{"compound": "amorphous SiO2 with 4.1 OH/nm²", "system": "reaction O-H* + Hf(NEtMe)4 → O-Hf(NEtMe)3* + HNEtMe (Hf(NEtMe)4 = tetrakis(ethylmethylamido)hafnium) at a full inhibitor layer of trimethoxy(propyl)silane (bound by Si(nPr)(OMe)3 + H* → SiC5H13O2* + CH4O; 2.8 per nm²), less one molecule per cell,, 1.45 nm² supercell, gas pressure 10 Pa", "method": "transition-state theory on ωB97M-V//r2SCAN+rVV10", "remark": "not checked against measurements; crowded by its periodic images; from a constrained structure, not a true saddle; one patch of a glass that a learned potential made; the slab has a lower form; with estimated vibrations", "Ea(from adsorbed state, 250 °C) in the Arrhenius rate law [eV]": 0.25, "log10[k(250 °C)/s⁻¹] for the adsorbed precursor state reacting": 6.3}